Simulation summary

| formula | symmetry | case | functional | theoretical E_gap [eV] | experimental value |
|---|---|---|---|---|---|
| Cs2Ni2Cl3I3 | Cm, No. 8 | AFM stacking of FM (001) layers | HSE03 | 2.78 | - |
| Sr2TiMoO6 | P4/mmm | - | HSE06 | 0.00 | - |
| rock-salt PbTe | - | -1.5% (110) biaxial strain | PBE0@PBE | 1.47 | unstrained PbTe (rock salt, Fm-3m): band gap = 0.31 eV (300 K) |
| WCS | C2/m, No. 12 | at 5 GPa | r2SCAN | 0.00 | - |